Computed values

According to DFT-HSE06, a vacant Mg site (Va_Mg) in B1 magnesium oxide (charge +1, spin 3/2, about C2v symmetry, nucleus: Mg with 6 O at 2.01 to 2.23 Å, 2.23 Å from the atom with the most spin, mean of 3 alike) (remark: HSE06, which gave the structure, may spread the hole too far) has a ²⁵Mg quadrupolar coupling constant CQ of 5.82 MHz, an EFG asymmetry parameter η of 0.13, a spin density integrated over the atom's Voronoi cell of 0.007 electrons, a l = 0 projected spin population in the atom's PAW sphere of -0.002 electrons, a p-projected spin magnetization within the atom's PAW sphere of 0.001 electrons and a d-projected spin magnetization within the atom's PAW sphere of 0.002 electrons.